Relaxed structures from a DFT study of interstitial H in a stack of monoclinic HfO2(001) between TiN(111) electrodes

They can include metastable forms and reference structures, such as a clean host or a free molecule. Learned potentials proposed many of the starting structures, and made any amorphous part.

A periodic cell (HHf72N60O144Ti80, net moment 0.7 μB), relaxed in r2SCAN:
357
Lattice="15.3412 0 0 0 10.3626 0 -0.6477 1.15 25.4566" pbc="T T T"
Ti 4.853 7.964 0.009
Ti 9.401 0.077 0.129
Ti 0.28 0.214 0.073
Ti 6.444 0.17 0.073
Ti 1.737 2.718 0.101
Ti 4.875 2.703 0.052
Ti 7.949 2.781 0.085
Ti 9.41 5.33 0.107
Ti 0.243 5.401 0.091
Ti 1.74 7.937 0.11
Ti 7.897 7.95 0.062
N 1.848 0.999 1.134
N 4.848 1.004 1.145
N 11.028 1.008 1.12
N 14.075 1.046 1.129
N 0.257 3.617 1.149
N 3.337 3.595 1.127
N 6.394 3.628 1.131
N 12.547 3.643 1.117
N 1.83 6.181 1.107
N 4.847 6.192 1.117
N 11.02 6.196 1.104
N 14.037 6.237 1.124
N 0.229 8.804 1.138
N 12.525 8.821 1.1
N 7.933 1.03 1.22
N 9.487 3.593 1.167
N 7.921 6.205 1.165
N 9.471 8.74 1.182
N 3.322 8.773 1.151
N 6.402 8.773 1.165
Ti 3.331 1.844 2.327
Ti 12.549 1.864 2.287
Ti 1.819 4.485 2.327
Ti 4.86 4.462 2.293
Ti 11.036 4.471 2.283
Ti 14.055 4.482 2.306
Ti 3.326 7.027 2.302
Ti 12.542 7.045 2.274
Ti 4.862 9.645 2.329
Ti 1.811 9.656 2.332
Ti 11.014 9.656 2.33
Ti 14.05 9.656 2.293
Ti 0.273 1.881 2.373
Ti 6.412 1.891 2.364
Ti 9.454 1.9 2.373
Ti 7.908 4.482 2.365
Ti 6.404 7.04 2.354
Ti 0.248 7.076 2.355
Ti 9.464 7.076 2.354
Ti 7.933 9.636 2.387
N 11.02 2.689 3.534
N 12.584 5.375 3.523
N 1.794 2.729 3.588
N 4.857 2.738 3.574
N 7.949 2.759 3.618
N 14.05 2.76 3.57
N 0.262 5.329 3.574
N 3.325 5.328 3.569
N 6.383 5.33 3.579
N 9.413 5.358 3.566
N 1.794 7.908 3.585
N 4.859 7.913 3.572
N 7.93 7.918 3.606
N 11.006 7.913 3.595
N 14.053 7.938 3.555
N 0.255 10.507 3.577
N 3.322 10.506 3.579
N 6.395 10.515 3.592
N 9.48 10.508 3.603
N 12.531 10.521 3.555
H 10.997 4.459 4.56
Ti 1.784 0.992 4.839
Ti 4.849 0.992 4.814
Ti 7.932 1.031 4.829
Ti 11.008 1.032 4.841
Ti 14.068 1.025 4.806
Ti 0.262 3.62 4.805
Ti 3.31 3.583 4.801
Ti 6.399 3.599 4.819
Ti 12.522 3.619 4.809
Ti 1.779 6.177 4.831
Ti 4.84 6.172 4.803
Ti 7.919 6.216 4.822
Ti 14.079 6.213 4.807
Ti 0.264 8.798 4.794
Ti 3.315 8.767 4.812
Ti 6.396 8.785 4.825
Ti 12.53 8.782 4.813
Ti 9.47 3.631 4.864
Ti 11.001 6.17 4.865
Ti 9.458 8.784 4.865
N 0.263 1.845 6.019
N 3.326 1.852 6.017
N 6.39 1.857 6.011
N 9.481 1.88 6.02
N 12.502 1.919 6.034
N 1.805 4.43 6.019
N 4.84 4.487 5.989
N 14.084 4.466 6.009
N 0.266 7.03 6.017
N 3.328 7.033 6.013
N 6.381 7.04 6.008
N 9.473 7.066 6.029
N 1.804 9.614 6.019
N 7.915 9.642 6.047
N 14.079 9.647 5.986
N 4.837 9.668 5.989
N 11.005 9.659 6.028
N 7.898 4.46 6.053
N 12.505 7.104 6.057
N 10.981 4.511 6.453
Ti 1.786 2.705 7.138
Ti 14.078 2.708 7.095
Ti 4.889 2.773 7.061
Ti 0.27 5.253 7.148
Ti 6.385 5.297 7.13
Ti 12.642 5.357 7.118
Ti 1.79 7.888 7.13
Ti 14.1 7.909 7.09
Ti 4.889 7.954 7.061
Ti 0.251 10.43 7.146
Ti 6.392 10.472 7.115
Ti 9.45 10.536 7.134
Ti 12.614 10.525 7.07
Ti 7.914 2.689 7.202
Ti 3.34 5.3 7.175
Ti 9.387 5.402 7.155
Ti 7.902 7.874 7.2
Ti 3.345 10.483 7.175
Ti 10.998 2.729 7.266
Ti 11.006 8.017 7.275
O 13.971 1.048 8.427
O 3.349 3.431 8.385
O 14.042 6.294 8.412
O 3.349 8.614 8.381
O 7.917 0.874 8.549
O 6.244 3.53 8.46
O 6.26 8.725 8.451
O 0.444 3.523 8.558
O 7.855 6.099 8.563
O 0.438 8.704 8.55
O 11.171 2.912 9.285
O 11.197 8.051 9.3
Hf 4.238 1.774 9.637
Hf 4.222 6.947 9.637
Hf 9.502 1.882 9.689
Hf 9.514 7.046 9.688
Hf 2.161 4.515 9.805
Hf 2.167 9.709 9.799
Hf 15.005 2.065 9.863
Hf 7.278 4.516 9.937
Hf 12.261 4.456 9.929
Hf 15.032 7.265 9.888
Hf 7.283 9.694 9.94
Hf 12.232 9.652 9.879
O 5.596 0.489 10.317
O 5.585 5.67 10.321
O 10.643 5.542 10.409
O 10.638 10.742 10.411
O 0.567 5.575 10.464
O 0.565 10.757 10.456
O 13.775 8.577 10.84
O 13.782 3.384 10.867
O 8.736 8.519 10.947
O 3.539 3.315 10.97
O 8.733 3.339 10.955
O 3.537 8.497 10.97
O 3.159 0.717 11.179
O 8.281 0.768 11.236
O 13.491 0.824 11.2
O 3.153 5.896 11.187
O 8.286 5.947 11.239
O 13.496 6.002 11.201
O 0.991 3.204 11.397
O 0.989 8.387 11.402
O 6.302 3.543 11.593
O 6.304 8.725 11.597
O 11.48 3.65 11.878
O 11.478 8.838 11.862
Hf 4.725 4.779 12.131
Hf 14.927 4.772 12.146
Hf 4.724 9.959 12.129
Hf 14.915 9.958 12.136
Hf 9.835 4.806 12.223
Hf 9.835 9.99 12.219
Hf 2.432 2.206 12.545
Hf 7.562 2.232 12.574
Hf 12.684 2.211 12.578
Hf 2.435 7.389 12.55
Hf 7.565 7.412 12.574
Hf 12.677 7.402 12.566
O 5.952 1.003 12.944
O 5.957 6.182 12.948
O 0.879 0.897 12.997
O 11.034 1.077 12.959
O 0.883 6.078 13.004
O 11.035 6.259 12.957
O 4.021 3.316 13.521
O 14.267 3.276 13.509
O 4.024 8.498 13.522
O 14.265 8.458 13.501
O 9.137 3.307 13.576
O 9.139 8.489 13.576
O 13.815 0.626 13.814
O 3.576 0.676 13.778
O 8.681 0.67 13.822
O 13.817 5.807 13.815
O 3.58 5.861 13.786
O 8.686 5.853 13.829
O 1.61 3.03 14.278
O 6.744 3.004 14.349
O 1.61 8.211 14.282
O 6.747 8.182 14.353
O 11.965 2.867 14.506
O 11.963 8.052 14.496
Hf 0.01 1.749 14.767
Hf 5.125 1.772 14.763
Hf 10.249 1.767 14.807
Hf 0.006 6.934 14.769
Hf 10.252 6.949 14.81
Hf 5.128 6.954 14.768
Hf 2.893 4.376 15.175
Hf 8.015 4.371 15.209
Hf 13.139 4.355 15.221
Hf 13.138 9.534 15.221
Hf 2.894 9.557 15.177
Hf 8.017 9.552 15.21
O 11.435 5.456 15.528
O 11.434 10.632 15.521
O 1.273 5.583 15.583
O 6.371 5.565 15.573
O 6.369 10.739 15.566
O 1.269 10.752 15.58
O 4.453 3.26 16.135
O 4.455 8.439 16.139
O 14.709 3.248 16.152
O 9.584 3.26 16.181
O 9.589 8.438 16.19
O 14.71 8.43 16.161
O 4.006 5.902 16.421
O 9.113 5.91 16.434
O 14.237 5.914 16.435
O 4.003 11.084 16.404
O 9.113 11.089 16.415
O 14.24 11.09 16.429
O 2.103 3.621 16.988
O 7.2 3.6 16.998
O 2.108 8.8 17.002
O 7.213 8.783 17.016
O 12.411 3.717 17.136
O 12.409 8.894 17.132
Hf 0.463 4.814 17.407
Hf 5.565 4.795 17.398
Hf 10.686 4.802 17.414
Hf 0.46 9.987 17.411
Hf 5.56 9.971 17.391
Hf 10.678 9.971 17.403
Hf 3.327 2.209 17.804
Hf 8.453 2.208 17.818
Hf 13.594 2.209 17.836
Hf 3.328 7.385 17.821
Hf 8.461 7.389 17.841
Hf 13.586 7.394 17.855
O 11.861 1.123 18.096
O 11.855 6.325 18.112
O 1.675 1.049 18.169
O 6.821 0.984 18.216
O 1.685 6.218 18.194
O 6.822 6.173 18.226
O -0.193 3.334 18.776
O 4.891 3.317 18.76
O 10.011 3.307 18.779
O -0.193 8.514 18.807
O 4.893 8.496 18.765
O 10.015 8.501 18.808
O 9.551 5.841 19.039
O 4.444 11.039 19.021
O 9.53 11.01 19.003
O 4.451 5.86 19.059
O 14.678 5.858 19.055
O 14.675 11.025 19.058
O 2.543 2.946 19.635
O 7.626 2.975 19.604
O 2.541 8.116 19.657
O 7.642 8.142 19.652
O 12.878 2.811 19.76
O 12.859 8.019 19.787
Hf 11.148 1.72 19.989
Hf 6.014 1.758 20.015
Hf 6.031 6.929 20.04
Hf 11.135 6.926 20.029
Hf 0.885 1.782 20.053
Hf 0.877 6.965 20.072
Hf 8.905 4.35 20.436
Hf 3.728 4.38 20.425
Hf 14.022 4.373 20.443
Hf 3.733 9.566 20.409
Hf 8.877 9.582 20.445
Hf 14.027 9.559 20.482
O 12.31 5.449 20.664
O 12.312 10.602 20.7
O 2.105 5.559 20.811
O 2.108 10.73 20.777
O 7.289 5.582 20.947
O 7.246 10.761 20.96
O 10.55 3.289 21.319
O 0.209 3.228 21.416
O 5.296 3.227 21.369
O 5.317 8.419 21.368
O 10.454 8.456 21.407
O 0.196 8.399 21.481
O 9.946 11.064 21.547
O 4.871 11.057 21.63
O 4.915 5.835 21.708
O -0.268 5.86 21.704
O 9.95 5.877 21.655
O -0.266 11.046 21.689
O 8.101 3.461 22.164
O 2.935 3.662 22.233
O 7.995 8.709 22.29
O 2.993 8.879 22.264
O 13.27 3.842 22.369
O 13.28 9.07 22.506
Hf 6.435 4.592 22.615
Hf 1.274 4.754 22.713
Hf 11.527 4.776 22.676
Hf 1.318 9.948 22.737
Hf 6.317 9.858 22.652
Hf 11.451 9.927 22.695
Hf 14.04 2.04 22.856
Hf 4.033 2.144 22.937
Hf 9.68 2.296 22.94
Hf 4.104 7.323 22.923
Hf 14.083 7.26 22.909
Hf 9.395 7.449 22.937
O 12.101 1.477 23.094
O 12.176 6.619 23.158
O 2.261 1.26 23.325
O 2.475 6.278 23.314
O 5.667 3.119 24.064
O 7.354 5.632 24.146
O 5.717 8.307 24.084
O -0.124 3.061 24.19
O 4.525 10.801 24.23
O 7.251 10.787 24.229
O 10.119 10.927 24.232
O 8.717 2.959 24.538
Ti 11.928 1.3 25.243
Ti 2.649 6.414 25.327
Ti 11.923 6.5 25.262
Ti 2.679 1.199 25.35
Ti 10.38 3.892 25.415
Ti 5.771 6.52 25.445
Ti 10.34 9.101 25.407
Ti 13.432 9.133 25.393
Ti 13.452 3.922 25.452

A periodic cell (HHf72N60O144Ti80, net moment 0.4 μB), relaxed in r2SCAN:
357
Lattice="15.3412 0 0 0 10.3626 0 -0.6477 1.15 25.4566" pbc="T T T"
Ti 4.85 7.962 0.007
Ti 9.403 0.08 0.13
Ti 0.281 0.216 0.075
Ti 6.441 0.162 0.07
Ti 1.738 2.716 0.105
Ti 4.872 2.699 0.051
Ti 7.952 2.779 0.09
Ti 9.411 5.33 0.111
Ti 0.24 5.399 0.094
Ti 1.737 7.936 0.113
Ti 7.897 7.94 0.061
N 1.846 0.997 1.136
N 4.848 1 1.146
N 11.031 1.013 1.127
N 14.075 1.048 1.131
N 3.334 3.593 1.129
N 6.391 3.624 1.136
N 12.55 3.643 1.117
N 1.828 6.179 1.11
N 4.842 6.191 1.111
N 11.027 6.198 1.093
N 14.036 6.236 1.13
N 0.228 8.805 1.141
N 12.529 8.823 1.099
N 7.931 1.028 1.217
N 0.257 3.615 1.152
N 9.488 3.591 1.171
N 7.924 6.202 1.177
N 9.472 8.74 1.178
N 3.32 8.771 1.153
N 6.402 8.769 1.166
Ti 3.333 1.839 2.326
Ti 12.555 1.874 2.284
Ti 1.818 4.483 2.33
Ti 4.851 4.464 2.293
Ti 11.035 4.485 2.309
Ti 14.052 4.475 2.305
Ti 3.324 7.026 2.305
Ti 12.539 7.05 2.265
Ti 4.861 9.642 2.329
Ti 1.812 9.654 2.334
Ti 11.02 9.656 2.335
Ti 14.052 9.657 2.3
Ti 0.271 1.881 2.381
Ti 6.412 1.875 2.373
Ti 9.455 1.893 2.373
Ti 7.907 4.473 2.354
Ti 6.398 7.038 2.358
Ti 0.248 7.075 2.36
Ti 9.474 7.078 2.351
Ti 7.938 9.637 2.378
N 6.308 5.359 3.54
N 12.53 0.17 3.559
N 1.797 2.727 3.592
N 4.868 2.738 3.584
N 7.936 2.675 3.581
N 11.005 2.757 3.586
N 14.058 2.754 3.562
N 0.259 5.327 3.576
N 3.318 5.326 3.573
N 9.569 5.367 3.554
N 12.541 5.354 3.554
N 1.792 7.908 3.589
N 4.855 7.913 3.576
N 7.936 7.899 3.614
N 11.016 7.935 3.579
N 14.053 7.938 3.557
N 0.256 10.505 3.58
N 3.324 10.503 3.583
N 6.393 10.5 3.593
N 9.486 10.505 3.604
H 7.941 4.498 4.408
Ti 1.779 0.99 4.843
Ti 4.853 0.987 4.823
Ti 7.931 1.008 4.838
Ti 14.068 1.03 4.803
Ti 0.264 3.622 4.805
Ti 3.322 3.582 4.803
Ti 6.436 3.621 4.824
Ti 12.526 3.605 4.819
Ti 1.772 6.175 4.836
Ti 4.836 6.164 4.808
Ti 7.926 6.165 4.826
Ti 11.01 6.223 4.843
Ti 14.078 6.214 4.798
Ti 0.265 8.802 4.801
Ti 3.315 8.764 4.818
Ti 6.405 8.771 4.827
Ti 12.534 8.788 4.819
Ti 11.005 1.036 4.851
Ti 9.438 3.628 4.862
Ti 9.46 8.784 4.866
N 0.259 1.846 6.018
N 3.328 1.849 6.022
N 6.394 1.852 6.013
N 9.479 1.882 6.024
N 12.498 1.925 6.037
N 1.801 4.428 6.021
N 4.844 4.48 5.993
N 11.003 4.484 6.032
N 14.076 4.468 5.996
N 0.259 7.027 6.017
N 3.326 7.033 6.022
N 6.396 7.028 6.019
N 9.486 7.058 6.016
N 12.507 7.107 6.036
N 1.802 9.612 6.027
N 14.078 9.649 5.997
N 4.84 9.66 5.993
N 11.011 9.661 6.031
N 7.919 9.631 6.054
N 7.922 4.425 6.316
Ti 1.784 2.704 7.138
Ti 14.081 2.707 7.089
Ti 4.897 2.768 7.067
Ti 6.362 5.302 7.15
Ti 9.479 5.387 7.149
Ti 12.615 5.36 7.072
Ti 1.776 7.883 7.138
Ti 14.086 7.891 7.092
Ti 4.898 7.956 7.069
Ti 6.398 10.446 7.123
Ti 9.457 10.522 7.138
Ti 12.612 10.54 7.072
Ti 7.919 2.651 7.222
Ti 0.251 5.248 7.151
Ti 3.334 5.298 7.174
Ti 7.934 7.866 7.212
Ti 0.25 10.427 7.154
Ti 3.343 10.478 7.177
Ti 11.004 2.824 7.265
Ti 11.01 8.01 7.273
O 13.958 1.06 8.43
O 3.336 3.429 8.384
O 13.956 6.242 8.43
O 3.346 8.614 8.386
O 0.43 3.525 8.549
O 6.224 3.501 8.509
O 6.255 8.709 8.466
O 7.923 0.875 8.558
O 7.928 6.059 8.584
O 0.426 8.715 8.55
O 11.205 2.865 9.295
O 11.21 8.047 9.297
Hf 4.257 1.786 9.64
Hf 4.227 6.954 9.64
Hf 9.516 1.877 9.694
Hf 9.515 7.064 9.699
Hf 2.162 4.522 9.804
Hf 2.165 9.709 9.806
Hf 15.003 2.07 9.867
Hf 12.23 4.471 9.875
Hf 15.006 7.251 9.864
Hf 7.291 9.689 9.941
Hf 12.236 9.652 9.876
Hf 7.277 4.509 9.955
O 5.602 0.488 10.315
O 5.593 5.676 10.32
O 10.632 5.548 10.414
O 10.633 10.724 10.41
O 0.564 5.578 10.455
O 0.569 10.764 10.457
O 13.775 3.406 10.831
O 13.777 8.586 10.833
O 3.542 3.322 10.971
O 8.737 3.335 10.954
O 3.537 8.501 10.972
O 8.741 8.518 10.962
O 3.165 0.723 11.173
O 8.286 0.767 11.243
O 13.495 0.835 11.197
O 3.154 5.9 11.184
O 13.493 6.016 11.199
O 8.284 5.948 11.256
O 0.988 3.203 11.388
O 0.987 8.387 11.39
O 6.305 3.551 11.615
O 6.308 8.726 11.602
O 11.479 3.657 11.86
O 11.481 8.838 11.864
Hf 4.722 4.783 12.136
Hf 14.914 4.777 12.131
Hf 4.727 9.96 12.129
Hf 14.914 9.958 12.131
Hf 9.838 4.81 12.228
Hf 9.838 9.99 12.226
Hf 2.43 2.207 12.541
Hf 2.426 7.391 12.546
Hf 7.566 2.229 12.58
Hf 12.678 2.224 12.563
Hf 7.565 7.413 12.583
Hf 12.678 7.403 12.567
O 5.953 1.003 12.946
O 0.881 0.896 12.994
O 11.033 1.084 12.955
O 0.878 6.079 12.997
O 5.953 6.186 12.951
O 11.035 6.262 12.962
O 4.02 3.317 13.522
O 14.264 3.277 13.493
O 4.021 8.498 13.522
O 14.265 8.459 13.499
O 9.137 3.309 13.578
O 9.139 8.491 13.585
O 13.815 0.626 13.81
O 3.576 0.678 13.776
O 8.683 0.672 13.829
O 13.814 5.808 13.813
O 3.577 5.861 13.785
O 8.687 5.856 13.839
O 1.608 3.031 14.274
O 1.607 8.212 14.279
O 6.748 2.999 14.358
O 6.746 8.183 14.361
O 11.962 2.875 14.497
O 11.964 8.053 14.5
Hf 0.007 1.749 14.76
Hf 5.124 1.772 14.764
Hf 10.251 1.77 14.808
Hf 0.004 6.934 14.765
Hf 5.124 6.956 14.77
Hf 10.252 6.951 14.815
Hf 2.89 4.376 15.174
Hf 8.014 4.372 15.212
Hf 13.137 4.357 15.218
Hf 13.138 9.537 15.219
Hf 2.892 9.558 15.175
Hf 8.016 9.553 15.216
O 11.435 5.458 15.531
O 11.435 10.636 15.521
O 1.271 5.583 15.581
O 6.368 5.564 15.574
O 6.367 10.739 15.568
O 1.267 10.754 15.577
O 14.706 3.25 16.145
O 4.452 3.261 16.136
O 4.453 8.441 16.14
O 9.584 3.262 16.183
O 9.589 8.439 16.196
O 14.709 8.431 16.159
O 4.003 5.903 16.422
O 9.113 5.911 16.44
O 14.235 5.916 16.434
O 4.001 11.085 16.402
O 9.113 11.091 16.418
O 14.239 11.092 16.428
O 2.101 3.621 16.986
O 7.201 3.603 17.004
O 2.106 8.801 17
O 7.213 8.786 17.021
O 12.41 3.716 17.134
O 12.409 8.896 17.133
Hf 0.461 4.815 17.404
Hf 5.564 4.797 17.399
Hf 10.686 4.803 17.416
Hf 0.458 9.988 17.408
Hf 5.559 9.972 17.391
Hf 10.678 9.972 17.405
Hf 3.326 2.21 17.803
Hf 8.452 2.209 17.82
Hf 13.593 2.21 17.834
Hf 3.325 7.387 17.82
Hf 8.461 7.39 17.845
Hf 13.585 7.396 17.853
O 11.861 1.125 18.098
O 11.854 6.326 18.114
O 1.674 1.049 18.168
O 6.82 0.985 18.217
O 1.683 6.218 18.194
O 6.821 6.176 18.228
O -0.195 3.334 18.773
O 4.889 3.318 18.76
O 10.011 3.308 18.781
O -0.194 8.514 18.806
O 4.891 8.496 18.766
O 10.015 8.503 18.811
O 9.551 5.842 19.042
O 4.442 11.039 19.02
O 9.53 11.011 19.006
O 4.449 5.86 19.06
O 14.677 5.858 19.056
O 14.673 11.025 19.057
O 2.541 2.947 19.634
O 7.626 2.975 19.607
O 2.538 8.117 19.657
O 7.642 8.143 19.657
O 12.878 2.813 19.76
O 12.859 8.02 19.788
Hf 11.148 1.722 19.99
Hf 6.013 1.758 20.015
Hf 6.03 6.93 20.042
Hf 11.135 6.927 20.031
Hf 0.885 1.782 20.051
Hf 0.876 6.965 20.072
Hf 3.727 4.38 20.425
Hf 8.905 4.35 20.438
Hf 14.021 4.374 20.443
Hf 3.732 9.566 20.408
Hf 8.876 9.585 20.448
Hf 14.027 9.559 20.48
O 12.309 5.449 20.667
O 12.312 10.603 20.701
O 2.103 5.558 20.812
O 2.108 10.732 20.777
O 7.288 5.583 20.949
O 7.245 10.763 20.963
O 10.55 3.291 21.32
O 0.208 3.228 21.415
O 5.295 3.228 21.369
O 5.316 8.42 21.369
O 10.454 8.457 21.41
O 0.196 8.399 21.481
O 9.947 11.066 21.549
O 4.869 11.058 21.628
O 4.914 5.835 21.709
O -0.268 5.86 21.706
O 9.949 5.878 21.657
O -0.265 11.045 21.689
O 8.101 3.463 22.166
O 2.934 3.661 22.233
O 7.994 8.71 22.295
O 2.991 8.878 22.263
O 13.271 3.843 22.372
O 13.279 9.069 22.505
Hf 6.434 4.59 22.615
Hf 1.272 4.751 22.714
Hf 11.527 4.777 22.677
Hf 1.319 9.948 22.737
Hf 6.312 9.859 22.655
Hf 11.453 9.929 22.694
Hf 14.044 2.04 22.855
Hf 4.032 2.143 22.937
Hf 9.68 2.298 22.942
Hf 4.103 7.322 22.924
Hf 14.086 7.262 22.911
Hf 9.393 7.45 22.938
O 12.108 1.475 23.096
O 12.181 6.617 23.162
O 2.262 1.258 23.327
O 2.473 6.276 23.314
O 5.666 3.119 24.062
O 5.718 8.302 24.084
O -0.12 3.065 24.187
O 7.351 5.625 24.152
O 4.53 10.791 24.222
O 7.253 10.784 24.233
O 10.121 10.929 24.231
O 8.717 2.961 24.54
Ti 11.927 1.305 25.247
Ti 2.646 6.415 25.327
Ti 11.924 6.498 25.263
Ti 2.684 1.2 25.352
Ti 10.383 3.898 25.417
Ti 13.458 3.921 25.448
Ti 5.775 6.519 25.449
Ti 10.34 9.107 25.406
Ti 13.432 9.133 25.399
